Computed values

| Crystal | Symmetry | Method | Result |
|---|---|---|---|
| RaBiBS4 | No. 12 | r2SCAN+rVV10 | average Bader volume of Ra 30.2 Å3; average Bader volume of Bi 24.7 Å3; average Bader volume of B 4.0 Å3; average Bader volume of S 30.3 Å3 |
| thallium strontium manganese iodide TlSrMnI5 | No. 15 | r2SCAN+U+rVV10 | electric field gradient (EFG) V_zz at thallium nuclei 15.2 ×10²¹ V/m²; asymmetry parameter η of the Tl EFG tensor 0.27; electric field gradient (EFG) V_zz at strontium nuclei -4.27 ×10²¹ V/m²; asymmetry parameter η of the Sr EFG tensor 0.31; Sr quadrupolar coupling constant C_Q (absolute value) 31.5 MHz; maximum strontium nuclear quadrupole resonance (NQR) frequency 5.21 MHz |
| Ta5Nb4Pd2 intermetallic | No. 12 | r²SCAN | number of 5d electrons per tantalum atom in filled states 4.0; tantalum 5d band centre (filled states only, Fermi level at zero) -2.09 eV; number of 4d electrons per niobium atom in filled states 4.3; niobium 4d band centre (filled states only, Fermi level at zero) -1.92 eV; number of 4d electrons per palladium atom in filled states 9.1; palladium 4d band centre (filled states only, Fermi level at zero) -4.08 eV |
| GdFe4Al8 intermetallic | No. 139 | r²SCAN | imaginary part of the interband dielectric function at 3 eV 15; imaginary part of the interband dielectric function at 5 eV 12 |
| CuZnCl4 | P-1 | r2SCAN+rVV10 shifted to the HSE06 gap | index of refraction at 47° to the a-axis for a wavelength of 589 nm 1.80; n(589 nm) at 51° from c 1.99; n (λ = 589 nm, E at 32° to b) 2.13 |
| GeV4Se4S4 | No. 216 | r²SCAN | imaginary part of the interband dielectric function at 3 eV 10; imaginary part of the interband dielectric function at 5 eV 8.3 |
| La5Ir3Al2 intermetallic | No. 199 | r²SCAN | spin-orbit-corrected cohesive energy E_coh 5.32 eV per atom |
| Ba2CaCu3F14 | C2/c | HSE06 | computed minimum direct band gap 2.05 eV |